Computed values

ScAlN2 (C2/m), +1.6% biaxial strain in the (010) plane by DFT-PBE => distance from N to its farthest first-shell neighbor 2.317 Å, out-of-plane strain normal to (010) -0.594 %
monoclinic Zr2Mo5CrN8 (#10), under 9 GPa by DFT-r2SCAN => distance from N to its farthest first-shell neighbor 2.258 Å, volumetric change -2.610 %
SrCu2N2 (P2/m), -0.75% biaxial strain in the (010) plane by DFT-PBEsol => distance from N to its farthest first-shell neighbor 2.025 Å, out-of-plane strain normal to (010) 0.428 %
orthorhombic Ta4C3N (#42) by DFT-PBEsol => distance from N to its farthest first-shell neighbor 2.268 Å
orthorhombic Ti2CN (#59), ε_[100] = -0.8%, uniaxial by DFT-PBEsol => distance from N to its farthest first-shell neighbor 2.134 Å, mean lateral strain ε_lat 0.169 %
Sc3In2AlN6 (C2/m), -0.8% biaxial strain in the (001) plane by DFT-PBEsol => distance from N to its farthest first-shell neighbor 2.361 Å, out-of-plane strain normal to (001) 0.590 %
monoclinic InAl5N6 (#8), ε_[100] = -1.5%, uniaxial by DFT-PBEsol => distance from N to its farthest first-shell neighbor 2.139 Å, mean lateral strain ε_lat 0.408 %
HfZr3TiN5 (Cm), -2.4% uniaxial strain along [001] by DFT-PBEsol => distance from N to its farthest first-shell neighbor 2.318 Å, mean lateral strain ε_lat 0.736 %
orthorhombic Zr3CN2 (#71) by DFT-PBEsol => distance from N to its farthest first-shell neighbor 2.312 Å
orthorhombic BC2N (#17) by DFT-PBEsol => distance from N to its farthest first-shell neighbor 1.582 Å
orthorhombic TaNbV2N4 (#25), (001) in-plane biaxial strain of +1% by DFT-PBEsol => distance from N to its farthest first-shell neighbor 2.171 Å, out-of-plane strain normal to (001) -0.565 %
orthorhombic NbMoN2 (#25), (001) in-plane biaxial strain of -3.6% by DFT-PBEsol => distance from N to its farthest first-shell neighbor 2.177 Å, out-of-plane strain normal to (001) 2.362 %
Ti2V2CN (C2/m), -0.5% biaxial strain in the (001) plane by DFT-r2SCAN => distance from N to its farthest first-shell neighbor 2.064 Å, out-of-plane strain normal to (001) 0.307 %
orthorhombic Cr2MoCN2 (#38), under 4 GPa by DFT-PBEsol => distance from N to its farthest first-shell neighbor 2.105 Å, volumetric change -1.046 %
triclinic Ca4HfN4 (#2), (100) in-plane biaxial strain of +2% by DFT-r2SCAN => distance from N to its farthest first-shell neighbor 2.087 Å, out-of-plane strain normal to (100) -1.593 %
monoclinic In3AlN4 (#6), (001) in-plane biaxial strain of -3% by DFT-r2SCAN => distance from N to its farthest first-shell neighbor 2.223 Å, out-of-plane strain normal to (001) 2.597 %
orthorhombic Sc2InAlN4 (#47), (001) in-plane biaxial strain of +0.75% by DFT-PBE => distance from N to its farthest first-shell neighbor 2.367 Å, out-of-plane strain normal to (001) -0.344 %
orthorhombic Ga3AlN4 (#26), ε_[100] = +3%, uniaxial by DFT-PBE => distance from N to its farthest first-shell neighbor 1.992 Å, mean lateral strain ε_lat -0.710 %
orthorhombic zinc germanium nitride, (010) in-plane biaxial strain of +2.4% by DFT-PBE => distance from N to its farthest first-shell neighbor 2.110 Å, out-of-plane strain normal to (010) -1.409 %
orthorhombic AlB3N4 (#44), under 1 GPa by PBE+D3(BJ) => distance from N to its farthest first-shell neighbor 1.567 Å, volumetric change -3.131 %
monoclinic In5AlN6 (#8), under 2.5 GPa by DFT-PBEsol => distance from N to its farthest first-shell neighbor 2.201 Å, volumetric change -1.652 %
HfTaNb2N4 (C2/m), +1% uniaxial strain along [100] by DFT-PBE => distance from N to its farthest first-shell neighbor 2.382 Å, mean lateral strain ε_lat -0.335 %
YInN2 (P21/m), +3% biaxial strain in the (010) plane by DFT-r2SCAN => distance from N to its farthest first-shell neighbor 2.586 Å, out-of-plane strain normal to (010) -2.044 %
HfNbN2 (Cm), +1% biaxial strain in the (001) plane by DFT-r2SCAN => distance from N to its farthest first-shell neighbor 2.393 Å, out-of-plane strain normal to (001) -0.717 %
monoclinic TiMo3N4 (#10), (100) in-plane biaxial strain of -2.4% by DFT-r2SCAN => distance from N to its farthest first-shell neighbor 2.183 Å, out-of-plane strain normal to (100) 1.955 %
Ta5WN3 (Cm), -2% biaxial strain in the (100) plane by DFT-r2SCAN => distance from N to its farthest first-shell neighbor 2.161 Å, out-of-plane strain normal to (100) 1.679 %
HfVN2 (Pmmm) by DFT-PBE => distance from N to its farthest first-shell neighbor 2.204 Å
monoclinic Mo3FeN4 (#10), ε_[010] = -3%, uniaxial by DFT-PBE => distance from N to its farthest first-shell neighbor 2.175 Å, mean lateral strain ε_lat 0.821 %
monoclinic Ga4Al4N7As (#6), ε_[100] = +0.8%, uniaxial by DFT-PBE => distance from N to its farthest first-shell neighbor 2.038 Å, mean lateral strain ε_lat -0.189 %
monoclinic YScAl2N4 (#10), (001) in-plane biaxial strain of -0.5% by DFT (LDA) => distance from N to its farthest first-shell neighbor 2.277 Å, out-of-plane strain normal to (001) 0.220 %
HfZr2TiN4 (Pmm2), -2% biaxial strain in the (001) plane by DFT-r2SCAN => distance from N to its farthest first-shell neighbor 2.311 Å, out-of-plane strain normal to (001) 1.108 %
monoclinic GeSi5N8 (#6), (001) in-plane biaxial strain of +1.5% by DFT-PBEsol => distance from N to its farthest first-shell neighbor 1.844 Å, out-of-plane strain normal to (001) -1.126 %